At the MEAM (force field) level, α-cobalt [P6₃/mmc] shows a bulk modulus K of 195 GPa. When Co (P63/mmc) is measured, the bulk modulus is 199 GPa.